Calculated properties

| Formula | Space group | Method | Maximum static nonlinear optical coefficient d over all directions for parallel polarisations [pm/V] | Powder d_eff in the static limit [pm/V] |
|---|---|---|---|---|
| CsLiI2 | Cmc2_1, #36 | r2SCAN, static, by perturbation theory | 0.39 | 0.22 |